{"compound": "Hg4SeTe2S", "space_group": "Pm", "method": "DFT (PBEsol)", "calculated density [g/cm3]": 7.902, "average nearest-neighbor distance ⟨dNN⟩ [Å]": 2.647, "cell parameter a [Å]": 6.246, "cell parameter along the b axis [Å]": 4.429, "length of lattice vector c [Å]": 8.877, "cell angle beta (conventional cell) [°]": 90.08}
{"compound": "CdPb2S2Se", "space_group": "P3m1", "system": "substitutional In on the Cd site, sublattice concentration 1/4", "method": "DFT (PBE)", "cell parameter a [Å]": 4.173, "length of lattice vector c [Å]": 10.29, "⟨dNN⟩ (dopant site, 6-fold coordination) [Å]": 2.873, "ΔV/V (per-atom volumes) [%]": 0.641}
{"compound": "MoNbSi6V8", "space_group": "I-42m", "method": "PET-MAD-S 1.6 (machine-learned potential)", "G_VRH [GPa]": 112.6, "E_Hill [GPa]": 281.2, "Γ-point frequency of the computational cell's topmost phonon branch [cm⁻¹]": 500.8, "energy relative to the composition-weighted average of NbV4Si3 and MoV4Si3 in their I4/mcm forms [meV per atom]": -4.518, "ν (Hill average)": 0.248, "longitudinal sound velocity vl (polycrystalline) [km s⁻¹]": 7.552}
{"compound": "scheelite-type strontium molybdate(VI)", "system": "neutral Sr vacancy defect, 24-site supercell, all Δμ = 0 relative to the elemental phases", "method": "DFT (r2SCAN)", "remark": "doubtful: it includes the strain energy of another functional's geometry", "formation enthalpy [eV]": 12.01}